First-principles data

Calculations on the (201) facet of molybdenum iron boride (Mo2FeB2) [No. 127] with r2SCAN yield an adsorption energy of whole H2O in r2SCAN of -0.85 eV. With HSE06, we obtain for AgZn2BO4 [No. 31] a computed band gap of 2.43 eV. With r2SCAN, we obtain for the chalcopyrite NaPN2(101) surface a surface energy of 1.82 J/m². With r2SCAN, we obtain for the (311) facet of yttrium dodecaboride (YB12) [No. 225] a surface energy of 2.95 J/m². Calculations on EuMn2B6 [No. 71] with r2SCAN yield a largest atomic moment of 6.61 μB, a magnetisation of 0.00 T, a size of the spin polarisation at Fermi level of 0.00 % and a lead of parallel spins over the best other order of -115 meV per magnetic atom. Calculations on the H interstitial (H_i) in NaLi2In6 [No. 71] with r2SCAN yield a binding energy of one added H atom of -0.26 eV, a volume that one added H atom takes up of 14.4 Å³ and a change of the cell's net moment with one H atom added of 0.00 μB. Calculations on AuSiP [No. 160] with HSE06 yield a computed least direct gap of 1.58 eV and a computed band gap with spin-orbit coupling of 1.27 eV. With r2SCAN, we obtain for Li8Mg48Sc7GaO64 [No. 139] a net moment of 0.00 μB per atom.